{"formula": "Al3As2Sb", "sg": "#44", "case": "(001) plane strained biaxially by +2%, remaining dimensions unchanged", "xc": "DFT-PBEsol", "remark": "without LO-TO splitting", "highest-frequency Γ mode without LO–TO splitting [cm^-1]": 333}